Simulation summary

formula	space group	system	theory	DOS near E_F (about ±0.4 eV) [states/eV per atom]
GeC₂Si₅	Amm2	-	DFT (r2SCAN)	0.145
ZrMoSe₄	P6̄m2	P incorporated on the Se sublattice (P_Se) (next to 3 Zr), 1 in 16	optB86b-vdW	0.242